Simulation summary

[optB86b-vdW on r2SCAN geometries] TaB2 in P6/mmm, Fe migration by the vacancy mechanism, on Ta's site, paired with a vacancy of Ta: local magnetic moment on Fe in the transition state = 0 μ_B